In2PAs in Pca21 by r2SCAN+SOC (remark: doubtful: it includes the strain energy of another functional's geometry) → formation enthalpy -0.26 eV/atom
NaAcTe2 in R-3m by DFT-HSE06 → formation enthalpy -1.62 eV/atom
AgYBaTe3 in Cmcm by rMS-RPBEl → formation enthalpy -1.34 eV/atom
In3AgRh2La3 in P-62m by SG4 (remark: doubtful: it includes the strain energy of another functional's geometry) → formation enthalpy -0.62 eV/atom
Sb4As2Te3S in Cm by HSE06+D3(BJ) (remark: doubtful: it includes the strain energy of another functional's geometry) → formation enthalpy -0.07 eV/atom
SnSi2Ge6C in Cm by mBEEF (remark: doubtful: it includes the strain energy of another functional's geometry) → formation enthalpy 0.26 eV/atom
platinum dibismuthide (PtBi2) in Pnnm by SevenNet-l3i5 (machine-learned potential) → formation enthalpy -0.26 eV/atom
Cu4Ni4Rh in I4/mmm by DFT-r2SCAN → formation enthalpy 0.07 eV/atom
Hf2Y4As5P in Cm by DFT-r2SCAN → formation enthalpy -1.62 eV/atom
CoTeS in P3m1, two-dimensional structure, 1-layer slab by SevenNet-0 (machine-learned potential) (remark: doubtful: it includes the strain energy of another functional's geometry) → formation enthalpy -0.25 eV/atom
RbCs3C4O4 in Amm2 by MS-B86bl → formation enthalpy -0.76 eV/atom
Al5P3As2 in Cm by DFT-r2SCAN → formation enthalpy -0.70 eV/atom